First-principles data

Compound  System  Method  Remark  ¹⁷O C_Q [MHz]
InGaZnO4 with an amorphous structure  O atom (bonded to 2 In and 1 Ga; to 1 In and 2 Ga without the defect; 3.20 Å from the defect) at an O vacancy (charge 0; the missing O was bonded to 1 In, 1 Ga and 2 Zn; nearest metals Zn at 1.5 Å, Ga at 2.0 Å, Zn at 2.3 Å, In at 2.9 Å and Ga at 3.3 Å)  HSE06 on r2SCAN geometries  such values missed their lab check; a learned potential made the glass  5.56